formula & space group & case & theory & remark & conduction band minimum below the vacuum level [eV] & measured \\
\hline
magnesium cadmium oxide (Mg2CdO3) & I4/mmm & (110) facet, d_slab = 6.7 Å & PBE0@PBE & - & 2.55 & - \\
diamond-cubic Ge & Fd-3m & (111) surface, 16.6 Å film, hydrogen-capped & r2SCAN & - & 4.09 & - \\
MoSeS & P-3m1 & ultrathin sheet, 1 layer thick & PBE & doubtful & 3.56 & - \\
B4N3P(010) slab & Cm & d_slab = 6.5 Å & PBEsol & - & 4.32 & - \\
SnO2 & I4/m & (100) surface, 16.0 Å film & PBEsol+D3(BJ) & - & 6.32 & SnO2 (P42/mnm): electron affinity 4.8 eV \\
HfGeO4(001) slab & I4_1/a & d_slab = 5.3 Å & HSE06@PBE & - & 3.66 & - \\
AlBN2 & - & (11-20)-oriented film, roughly 9 Å in thickness, a {110} face of the cubic parent, outermost nitrogen substituted with arsenic & PBE & - & 3.65 & - \\
SnSSe & P63mc & sheet, 4 layers & r2SCAN+D3(BJ) & doubtful & 5.96 & - \\
zinc-blende AlAs(110) slab & F-43m & d_slab = 8.1 Å & HSE06 & - & 3.97 & AlAs (zincblende, F-43m): electron affinity 3.5 eV (298 K) \\
SnGePCl & Pmn2_1 & ultrathin sheet, 2L & rev-vdW-DF2 & - & 4.74 & - \\
aluminum chloride (AlCl3) & C2/m & ultrathin sheet, 1 layer thick & r2SCAN+rVV10 & - & 2.02 & - \\
zinc-blende CdTe(110) slab & - & d_slab = 13.6 Å & LDA & - & 4.21 & CdTe (zinc blende, F-43m): electron affinity 4.28 eV (300 K) \\